Computed values

a-Al₀.₈Y₀.₂O₁.₅/GaN heterojunction
functional: r2SCAN with hybrid band edges
remark: a learned potential made the glass; this method failed a lab check: barrier for electrons
electron barrier: 2.196 eV

V(110) bonded to Ti-terminated 211 MAX-type Ti₂AlC(0001)
functional: r2SCAN+rVV10
spacing: 2.39 Å

HfZrO₄(001) (P1̄) [baddeleyite (001)] deposited on Cu₂ZnGeS₄(001) (I4̄2m)
functional: r2SCAN+rVV10
work of separation: 1.11 J/m²
shortest distance across: 1.97 Å
interface dipole: -0.17 eV

Al3Cd on amorphous HfO2
functional: DFT-r2SCAN
remark: a learned potential made the glass; this method failed a lab check: effective work function on HfO₂
effective work function: 3.458 eV

Ir(001) bonded to rock salt-type MgO(110)
functional: r2SCAN+rVV10 with HSE06 band edges
electron barrier: 3.42 eV

VNi₂Ga contact on Cd₂SeTe(001)
functional: r2SCAN with HSE06 band edges
remark: this method failed its lab check
electron barrier: -0.10 eV
hole barrier: 1.19 eV

CaHfO₃/La₀.₅Y₀.₅Al₀.₂₅Lu₀.₇₅O₃ heterojunction (substrate: La₀.₅Y₀.₅Al₀.₂₅Lu₀.₇₅O₃(001))
functional: a dielectric-dependent hybrid with spin–orbit coupling
remark: this method failed a lab check: barrier for electrons
electron barrier from the first layer into the second: 0.625 eV

KTaO₃/K₀.₅Ag₀.₅Ta₀.₅Nb₀.₅O₃ heterojunction (substrate: NdScO₃(001))
functional: a dielectric-dependent hybrid with spin–orbit coupling
hole barrier from the first layer into the second: -0.329 eV
computed first layer's gap: 3.717 eV
computed second layer's gap: 3.090 eV

K₀.₅Na₀.₅Ta₀.₂₅Nb₀.₇₅O₃/K₀.₅Ag₀.₅Ta₀.₂₅Sb₀.₇₅O₃ heterojunction (substrate: K₀.₅Na₀.₅Ta₀.₂₅Nb₀.₇₅O₃(001))
functional: a dielectric-dependent hybrid with spin–orbit coupling
remark: this method failed a lab check: barrier for electrons
electron barrier from the first layer into the second: -0.269 eV

1L phosphorene in contact with Au(100)
functional: r2SCAN+rVV10
unrelaxed work of separation: 1.077 J/m²
spacing: 2.491 Å
work function of the contact: 5.176 eV
change of vacuum level on adding the sheet: -0.576 eV

TaN(100) (Fm3̄m) deposited on MgTe(101̄0) (P6₃mc)
functional: r2SCAN+rVV10
remark: this method failed a lab check: work of separation
work of separation: 0.87 J/m²

crystalline AlMo on amorphous Al2O3
functional: r2SCAN with HSE06 band edges
remark: a learned potential made the glass; doubtful
hole barrier: 4.514 eV